With PBE, we obtain for MgSn5O6 (space group P3m1) a direction-averaged hole mass m_h (harmonic mean) of 2.419 m₀.